{"compound": "bare (100) face of Si with tilted dimers in p(2×2) periodicity", "system": "one impact of a neutral 25 eV He atom, incident along the normal, on a line that passes 1.79 Å from Si at the top and 0.84 Å from Si 1.4 Å below the top, slab at 0 K, at the moment of the greatest force on the projectile", "method": "PBEsol on r2SCAN geometries", "remark": "not checked against measurements; one trajectory, not a mean", "potential energy (relative to the slab at rest and the projectile far away) [eV]": 16.31}
{"compound": "clean (100)-oriented tungsten surface", "system": "one impact of a neutral 8 eV He atom, incident along the normal, on a line that passes 0.46 Å from W at the top and 1.80 Å from W 1.5 Å below the top, slab at 0 K, at the moment of the greatest force on the projectile", "method": "r2SCAN meta-GGA", "remark": "not checked against measurements; one trajectory, not a mean", "potential energy (relative to the slab at rest and the projectile far away) [eV]": 7.15}
{"compound": "bare Pt(111)", "system": "one impact of a neutral 4 eV Xe atom, incident at 45° from the normal, on a line that passes 0.44 Å from Pt at the top and 1.89 Å from Pt at the top, slab at 0 K, at the moment of the greatest force on the projectile", "method": "r2SCAN meta-GGA", "remark": "not checked against measurements; one trajectory, not a mean", "potential energy (relative to the slab at rest and the projectile far away) [eV]": 1.42}